- water-induced Si–O bond rupture in a low-κ organosilicate modeled as a Si(CH3)(OH)2-OH cluster in aqueous solution, microsolvated by 3 additional waters, in pure water, associative channel: LC-ωPBE-D3(BJ)/SMD//B3LYP-D4 (remark: this method missed its lab check; in ωB97M-V/SMD it lies below a neighboring minimum, so is no barrier from that side) Gibbs energy of the first transition state relative to the separated reactants (Si-O forms and 2 H transfers, 25 °C) 110.4 kJ/mol, Gibbs energy of the second transition state relative to the separated reactants (Si-O breaks and 2 H transfers, 25 °C) 110.0 kJ/mol
- Al3Nb (I4/mmm), D0₂₂, ideal tension in [101], relaxed transverse and shear stresses: r²SCAN (remark: this method missed its lab check) ideal tensile strength (first peak of the true stress) 23.0 GPa, ratio of the ideal strength to the Young's modulus 0.084
- W at the coincidence interface between Rh(111) and bcc Ta(110), 0.75 nm² of interface per solute atom, supercell with 6:5 surface cells, rotation angle 19.5°, in-plane strains in Ta of -0.4% and -2.4%: r²SCAN (remark: this method missed its lab check; an idealized interface, with no sites tried inside the Ta; the host has moments that may be an artifact; the conductor would break within itself first) Rice-Wang change in the work of separation per solute atom (negative if embrittling) (solute on the Rh fracture surface) -0.53 eV, change in the work of separation per area (solute on the Rh fracture surface) -0.11 J/m²
- MgZn3Se4 (P-43m), Cr on Mg's site, an ordered alloy: HSE (remark: this method missed its lab check on levels) emission width at 300 K (electron capture at charge +1) 0.35 eV
- rhombohedral LaAlO3 (R-3c), N on O's site next to N on O's site, charge +2, C1 symmetry: HSE06 at r2SCAN's lattice bond length N-N (at the defect) 1.270 Å
- monoclinic Ga2O3, Ga-site Re, charge +2, spin 1, on the Ga site with 6 O at a mean 2.00 Å, about C1 symmetry, nucleus: Re with 6 O at 1.88 to 2.05 Å, part of the defect and with the most spin: HSE net spin on the atom (in its Voronoi cell) 1.506 electrons, net s spin on the atom (in its PAW sphere) 0.017 electrons, net p spin on the atom (in its PAW sphere) 0.014 electrons, net d spin on the atom (in its PAW sphere) 1.560 electrons
- Si(001) with an overlayer of Si2N2O, N atom (bonded to 1 H at 1.03 Å and 3 Si at 1.83 to 1.93 Å; 4.6 Å from the defect's centre; 4.7 Å into the amorphous Si2N2O from the other interface) at an O vacancy (charge +2; 2.8 Å into the amorphous Si2N2O from the interface) in a stack: HSE06 ΔSCF (remark: atoms' shifts narrowly missed their lab check; one small model of the interface) core-level N 1s binding-energy shift (relative to the mean line inside the amorphous Si2N2O without the defect) 3.12 eV
- Ge(100)-(2×1) with coadsorbed SH and H (one pair per dimer, all SH along one edge of the dimer row), gain peak (mostly the rock of CH3 bonded to N; the 3rd highest in wavenumber of 3 such) in the infrared difference spectrum (after less before, reacting groups only, field normal to the surface, 20 cm-1 line width) of the step S-H* + Hf(NMe2)4 → S-Hf(NMe2)3* + HNMe2, cell area 1.3 nm²: r2SCAN+rVV10 (remark: the product may have lower forms) harmonic wavenumber 1077 cm-1
- HfO2 (Pca21), complex formed by Hf-site Ti and Hf-site Si, q = 0, point group C1: r²SCAN mean distance from Si to 3 O neighbours (for the defect's Si) 1.740 Å, net spin moment 0 μB
- amorphous InGaZnO_x (In/Ga/Zn molar ratio 1/3/2), Ga atom (bonded to 4 O; 3.24 Å from the defect) at an O vacancy with one H 3.9 Å away (charge -1; as H on metal; the missing O was bonded to 2 Ga and 1 Zn; the metals nearest to the vacant site are Zn at 1.2 Å, Ga at 1.8 Å, Ga at 2.2 Å, Zn at 3.1 Å and Zn at 3.6 Å): r²SCAN (remark: not checked against measurements; a learned potential made the glass; metals trap two of the electrons, and in HSE06 such forms are almost never as stable as charge +1; includes a lasting rearrangement of the glass; without the cell's charged background, about 0.2 eV higher per unit of positive charge; with the core hole its sign may differ) initial-state Ga 1s binding-energy shift (relative to its element's mean in the defect-free film) -0.10 eV, initial-state Ga 1s binding-energy shift (relative to the same atom without the defect) 0.05 eV
- O3 on chlorinated α-Al2O3(0001) (5.1 nm⁻² terminal Cl, 5.1 nm⁻² bridging OH), non-dissociative adsorption, θ = 0.73 nm⁻²: HSE06-D3//r2SCAN+rVV10 (remark: not checked against measurements) adsorption energy (negative if bound) -0.26 eV
- amorphous In-Zn oxide (In:Zn = 1:3), O atom (of a hydroxyl; neighbours Zn at 2.06 Å (which has 4 O), In at 2.16 Å (5 O), In at 2.30 Å (6 O); H at 1.019 Å; 1.02 Å from the defect) at interstitial H (charge +1; as a hydroxyl; nearest metals Zn at 2.3 Å, Zn at 2.4 Å, In at 2.6 Å, In at 2.8 Å and In at 2.9 Å): HSE06 on r2SCAN geometries (remark: such values missed their lab check; a learned potential made the glass; the sign means little, as η is near 1) quadrupole coupling C_Q of ¹⁷O -3.33 MHz, field-gradient asymmetry η 0.91
- reaction 2 Ni(CH2CHCH2)Cp(g) + 2 SiH3Cl(g) → Ni2Si(s) + 2 CpH(g) + 2 CH3CHCH2(g) + SiCl2(g) + H2(g): r2SCAN+rVV10//rev-vdW-DF2 (remark: this method missed its lab check, putting depositions too far uphill) electronic reaction energy -2.08 eV, reaction free energy with each gas at 1 bar (200 °C) -3.39 eV, reaction free energy with each gas at 1 bar (300 °C) -3.70 eV, reaction free energy with each gas at 1 bar (400 °C) -4.00 eV
- HfC (Fm-3m), Ni_i diffusion: r²SCAN (remark: not checked against measurements) migration barrier (in all three dimensions) 1.24 eV, solution energy at the highest saddle (against bulk Ni) 6.20 eV
- amorphous SiBCN with 8% H (modelled as Si28B24N54C8H10), reaction Si-C + CH3OH → Si-OCH3 + H-C of one molecule with one Si-C bond, at one 1.93 Å bond picked for a low transition state, with the attacked Si bonded to 3 N and 1 C, and the leaving C to 2 B and 2 Si at angles of 95°, 112° and 129° to the bond, with the molecule beside it, before it reacts: r2SCAN+rVV10 (remark: the glass is a bond-switching model) Bader charge of the attacked Si 2.98 e, Bader charge of the leaving C -2.48 e, Bader charge of the molecule's O -1.33 e, Bader charge of the transferred H 0.65 e
- w-AlN(0001) parallel-plate capacitor (RhAl(110) plates, shorted, V = 0), 8 cation planes thick, CsCl-type RhAl strained to fit the film, abrupt single-domain model, polarized from bottom to top, with one N vacancy in the outermost layer at the bottom interface, one per 83 Å², neutral cell, planes counted from the interface that the polarization points away from: r2SCAN+rVV10 (remark: not checked against measurements; the electrode is strained by up to 6.4%; an electrode reconstructed) out-of-plane polar cation-anion offset in cation plane 1 0.54 Å, out-of-plane polar cation-anion offset in cation plane 2 0.58 Å, out-of-plane polar cation-anion offset in cation plane 3 0.59 Å, out-of-plane polar cation-anion offset in cation plane 4 0.59 Å, out-of-plane polar cation-anion offset in cation plane 5 0.59 Å, out-of-plane polar cation-anion offset in cation plane 6 0.59 Å
- the reaction Ti(N(CH3)2)3(Cp)* → Ti(N(CH3)2)3* + (Cp)* on Si-terminated C54-TiSi2(111) precovered with 7.7 CH3 per nm², 1.82 nm² cell: RPBE//rev-vdW-DF2 (remark: the surface itself rearranges; only an estimate, as no saddle converged; it binds differently on the clean surface) energy of the transition state less that on the clean surface, both relative to the gas 1.17 eV
- pristine (110) facet of GaP, reaction Te(C2H5)2(g) → TeC2H5* + C2H5* (dissociative adsorption; TeC2H5 goes to the Ga atom and C2H5 to the P atom) at two bonded surface atoms (bare Ga and bare P), 1.25 nm² supercell: r2SCAN+rVV10 zero-point correction to the activation barrier (from the adsorbed state) -0.07 eV, zero-point correction to the transition-state energy (relative to the separated reactants) -0.05 eV, zero-point correction to the adsorption energy before reaction 0.02 eV, zero-point correction to the reaction energy (from the separated reactants to the product) 0.02 eV
- SiC (P63mc), silicon on the carbon sublattice at the C core of a vacancy-type Frank partial, polytype 4H, Burgers vector b = 1/4[0001], line sense ⟨11-20⟩, fault lying in (0001), best core structure located, defects 12.3 Å apart along the core: HSE06 on r2SCAN geometries (remark: not checked against measurements) most stable charge state (at the core, Fermi level at mid-gap) 0.00 e, most stable charge state (in the bulk, Fermi level at mid-gap) 0.00 e, transition level above the bulk valence band (+1/0, at the core) 1.13 eV, transition level above the bulk valence band (+1/0, in the bulk) 0.28 eV
- one Ru atom adsorbed on the Ag(111) slab with an applied equibiaxial tensile strain of 1.5%: r2SCAN+rVV10 distance to the nearest Ag atom (at its lowest site) 2.68 Å, height above the clean surface's outermost atom (at its lowest site) 1.98 Å, Bader charge (at its lowest site) 0.16 e, magnitude of its Hirshfeld spin moment (at its lowest site) 2.89 μB, energy in the hcp hollow less that in the fcc hollow 0.016 eV
- HfSiO4 in the amorphous state, reaction Hf-O + H2S → Hf-SH + H-O of one molecule with one Hf-O bond, one typical site: 2.07 Å bond, attacked Hf with 6 O neighbors, leaving O with 1 Si and 2 Hf neighbors, angles to the bond 100° and 141°: PBE0-D3(BJ) on r2SCAN+rVV10 geometries (remark: a learned potential made the glass) theoretical gap of the cell at Γ (before the molecule comes) 6.57 eV, theoretical gap of the cell at Γ (with the molecule beside it, before it reacts) 5.70 eV
- gas-phase protolysis MoHCp(CO)3 + HCl → MoCpCl(CO)3 + H2: ωB97X-D3(BJ) Mo-Cl distance (new bond in the first product) 2.48 Å, Mo-Cl Mayer bond order (new bond in the first product) 0.94, Hirshfeld charge on the Mo in the first product 0.35 e, H-H distance (new bond in the second product) 0.76 Å, H-H Mayer bond order (new bond in the second product) 1.00
- reaction Co(CH3CH(CH3)NCHCNCH(CH3)CH3)(iPr-dad)* → Co(iPr-dad)* + CH3CH(CH3)NCHCNCH(CH3)CH3* on Co/Si-terminated CoSi2(110), iPr-dad: 1,4-diisopropyl-1,4-diazabutadiene: r2SCAN+rVV10//rev-vdW-DF2 (remark: this method puts whole depositions too far uphill) reaction energy (each species adsorbed separately) -2.40 eV
- surface reaction SiH3N(CH3)2* → SiH2N(CH3)2* + H* on the (110) face of CsCl-type RuSi with mixed Ru–Si termination and 6.2 preadsorbed CO per nm², surface cell area 0.97 nm²: harmonic transition-state theory on RPBE//rev-vdW-DF2 (remark: the surface itself rearranges; an adsorbed state may be short-lived; may be too fast, as any rise to the separated fragments isn't counted; the reactant is unbound in this method, so this means little) log10 of the forward rate constant in s⁻¹ (200 °C) 6.9, log10 of the forward rate constant in s⁻¹ (300 °C) 8.0, log10 of the forward rate constant in s⁻¹ (400 °C) 8.8